Simulation summary

At the CCSD(T)//PBE0-D3(BJ) level, the gas-phase reaction Si(NEt2)(OMe)3 → SiH(OMe)3 + EtN=CHMe (remark: not checked against measurements) shows a HTS − H_reactants at 298 K, single step of 306.6 kJ mol⁻¹. According to optB88-vdW//rev-vdW-DF2, acac_ad + NH3_ad → Hacac_ad + NH2_ad on the (10-11) surface of Ru (Hacac: acetylacetone (enol), acac: acetylacetonate) (remark: the same calculation in rev-vdW-DF2 missed its lab check) has an E_act vs. separately adsorbed reactants of 1.10 eV.